Simulation summary

V2Pt3S3Se7 (space group Cm), sheet, 2 layers; r²SCAN+D3(BJ); average nearest-neighbour interatomic distance 2.408 angstrom; geometric thickness (center to center of the outermost atoms) 9.230 angstrom; mean interlayer distance 5.780 angstrom
CsSnS3, film with its surfaces parallel to the (110) planes, thickness of about 7 Å, with substitution of the outermost S by Te; DFT-PBEsol; average nearest-neighbour interatomic distance 2.571 angstrom; geometric thickness (center to center of the outermost atoms) 7.107 angstrom; nearest-neighbour distance from a substitution site to the rest of the slab 2.734 angstrom
Au2Ag12In5, film with its surfaces parallel to the (100) planes, roughly 13 angstroms thick, using the ordered phase's crystallographic axes, outermost indium atoms replaced by tin; DFT-PBEsol; average nearest-neighbour interatomic distance 2.800 angstrom; geometric thickness (center to center of the outermost atoms) 12.60 angstrom; nearest-neighbour distance from a substitution site to the rest of the slab 2.807 angstrom
SrZn2Al5 (space group Immm), (010) surface, 14.6 Å film; DFT (r2SCAN); average nearest-neighbour interatomic distance 2.639 angstrom; slab thickness d between the centres of the outermost atoms 13.54 angstrom; minimum nearest-neighbour distance 2.511 angstrom